First-principles data

r2SCAN run on skutterudite CoAs3 in Im-3 finished: net moment = 0.00 μB/atom
r2SCAN run on Ba2S in P4/nmm finished: net moment = 0.00 μB/atom
r²SCAN0 run on SrTaF7 in P2_1/m, no. 11 finished: net moment = 0.00 μB/atom
r2SCAN run on La5Ni2Cu5 in C2/m finished: net moment = 0.00 μB/atom